Simulation summary

ScIrAl (space group No. 62)
functional: r2SCAN
states at the Fermi level: 0.64 per eV per atom

Sr6IrPd (space group C2/m)
functional: r2SCAN+rVV10
plasma frequency: 2.30 eV
rms Fermi velocity: 3.85 ×10⁵ m/s
resistivity times mean free path: 38.9 ×10⁻¹⁶ Ω m²
lowest plasma frequency: 1.98 eV
highest plasma frequency: 2.53 eV
resistivity times mean free path along best axis: 31.4 ×10⁻¹⁶ Ω m²

Tm2AlSi2 (space group No. 71)
functional: r2SCAN
plasma frequency: 4.28 eV
rms Fermi velocity: 5.38 ×10⁵ m/s
resistivity times mean free path: 16.2 ×10⁻¹⁶ Ω m²
lowest plasma frequency: 3.28 eV
highest plasma frequency: 5.43 eV
resistivity times mean free path along best axis: 10.5 ×10⁻¹⁶ Ω m²

CoPuF6 (space group No. 148)
functional: r2SCAN+U
volume: 15.3 Å³/atom

La2PtSn3 (space group Cm)
functional: r2SCAN
nearest neighbours (Pt–Sn): 2.67 Å
nearest neighbours (La–Pt): 3.21 Å
nearest neighbours (La–Sn): 3.24 Å

LiGa4I5 (space group No. 79)
functional: r2SCAN+rVV10
quadrupole coupling size (Ga): 1.80 MHz
highest NQR line (Ga): 0.908 MHz

sodium ditellurite (space group No. 15)
functional: r2SCAN
nearest neighbours (Te–O): 1.83 Å
nearest neighbours (Na–O): 2.25 Å

Y2V4Fe3C3 (space group No. 15)
functional: r2SCAN
electrons per atom (filled shells, C 2p): 3.3
band centre from the Fermi level (filled shells, C 2p): -3.73 eV

Sc5Ge2Sb (space group I4/mcm)
functional: r2SCAN
net magnetic moment: 0.26 μB/atom

Y3Mg3Rh2Ir (space group No. 189)
functional: r2SCAN
permittivity at 633 nm (ε1): -4.0
permittivity at 633 nm (ε2): 21

KNa2BS3 (space group No. 59)
functional: r2SCAN+rVV10
distance to the next valence band: 0.05 eV

AgPd(SO4)2 (space group No. 2)
functional: r2SCAN
volume: 11.9 Å³/atom